With r²SCAN with spin–orbit coupling, we obtain for KGe2N3 [Cmc21, No. 36] a r2SCAN gap with SOC of 2.29 eV. With r²SCAN with spin–orbit coupling, we obtain for ZrSnB2O6 [R-3, No. 148] a r2SCAN gap with SOC of 3.70 eV. Calculations on TaSnBiO6 [P-31c, No. 163] with r²SCAN with spin–orbit coupling yield a r2SCAN gap with SOC of 2.32 eV. Calculations on MgTeF6 [R-3, No. 148] with r²SCAN with spin–orbit coupling yield a r2SCAN gap with SOC of 4.61 eV. Calculations on CdZnO2 [P21] with r²SCAN with spin–orbit coupling yield a r2SCAN gap with SOC of 0.47 eV. Calculations on ordered CaAs0.5P0.5 [P-6m2, No. 187] with r²SCAN with spin–orbit coupling yield a r2SCAN gap with SOC of 0.19 eV. With r²SCAN with spin–orbit coupling, we obtain for GaNa2RbI4 [P2/m, No. 10] a r2SCAN gap with SOC of 3.16 eV. With r²SCAN with spin–orbit coupling, we obtain for AlCd2AgS4 [I-42m, No. 121] a r2SCAN gap with SOC of 1.79 eV. With r²SCAN with spin–orbit coupling, we obtain for HfCe4O10 [R-3m, No. 166] a r2SCAN gap with SOC of 1.78 eV. Calculations on NaIBr3 [P-1, No. 2] with r²SCAN with spin–orbit coupling yield a r2SCAN gap with SOC of 1.75 eV. Calculations on SrSeO3 [P21/m, No. 11] with r²SCAN with spin–orbit coupling yield a r2SCAN gap with SOC of 4.23 eV. With r²SCAN with spin–orbit coupling, we obtain for YInTe2 [Amm2] a r2SCAN gap with SOC of 0.09 eV. Calculations on NaH3S [Pmc21, No. 26] with r²SCAN with spin–orbit coupling yield a r2SCAN gap with SOC of 3.90 eV. With r²SCAN with spin–orbit coupling, we obtain for BaTe2F10 [C2/c] a r2SCAN gap with SOC of 5.54 eV. Calculations on Nb2BaF12 [P1, No. 1] with r²SCAN with spin–orbit coupling yield a r2SCAN gap with SOC of 5.44 eV. Calculations on C17H14N4OS [P-1, No. 2] with r²SCAN with spin–orbit coupling yield a r2SCAN gap with SOC of 2.71 eV. With r²SCAN with spin–orbit coupling, we obtain for C19H13N5O2 [Cc, No. 9] a r2SCAN gap with SOC of 3.65 eV. With r²SCAN with spin–orbit coupling, we obtain for AlMgLiH6 [P321, No. 150] a r2SCAN gap with SOC of 4.06 eV. With r²SCAN with spin–orbit coupling, we obtain for Li2OHAt [Pnma, No. 62] a r2SCAN gap with SOC of 3.18 eV. Calculations on Ba5Si8O21 [C2/c, No. 15] with r²SCAN with spin–orbit coupling yield a r2SCAN gap with SOC of 5.22 eV. Calculations on Na4WO5 [P-1] with r²SCAN with spin–orbit coupling yield a r2SCAN gap with SOC of 3.86 eV. With r²SCAN with spin–orbit coupling, we obtain for CdCu2SiTe2S2 [C2, No. 5] a r2SCAN gap with SOC of 0.94 eV. Calculations on RbPCl4 [C2/m] with r²SCAN with spin–orbit coupling yield a r2SCAN gap with SOC of 3.56 eV. Calculations on C13H19ClO3 [P21, No. 4] with r²SCAN with spin–orbit coupling yield a r2SCAN gap with SOC of 3.58 eV.